First-principles data

| formula | case | theory | remark | charge state stable throughout the band gap of GaAs [e] |
|---|---|---|---|---|
| As dangling bond (backed by two Ga and one As) near the interface of Al2O3 on As-terminated GaAs(001) | GaAs side of interface 2 with Al₂O₃ (lower GaAs(001) face, As-terminated), distance 1.2 Å | HSE06 | one site in one model; shallow levels aren't counted | -1 |